Computed values

Task: estimate the rev-vdW-DF2 result for the loss of one Br atom from adsorbed W(CH3)Br to the W(110) surface, leaving W(CH3)* and Br*.
Answer: W–Br distance in the transition state, breaking bond 3.31 Å, magnitude of the imaginary frequency at the transition state in the rigid-slab approximation 56 1/cm, Bader charge on the adsorbate in the transition state (net) -0.70 e and zero-point energy contribution to the forward activation barrier -0.01 eV